First-principles data

## half-Heusler NiCrSb
PBE results
net spin moment: 1.00 μB per atom

## EuFe6Sn6 intermetallic (space group No. 63)
PBE+U results
net spin moment: 0.47 μB per atom

## ordered Mn3In0.5Ga0.5C (space group No. 123), under biaxial strain of +1.5% in the (001) plane
AM05 results
net spin moment: 1.08 μB per atom

## vanadium tin sulfide (VSnS4) (space group No. 65), under an applied pressure of 3 GPa
PBE results
net spin moment: 0.18 μB per atom